formula, space group, system, functional, magnetic moment per atom [μ_B/atom]
(1 1 0)-oriented orthorhombic CoCrO4 surface, Cmcm, 13.4-Å-thick slab, PBEsol, 0.2